Within r2SCAN+rVV10, Rb2SrCd2Te4 in C2/m is found to have a volume of 37.1 Å³ per atom.